Computed values

When zirconium ruthenium silicide (ZrRu5Si4) (P4/mmm, #123) (+1.12% shear strain between [001] and [100]) is calculated with r2SCAN, the theoretical band gap is 0.00 eV.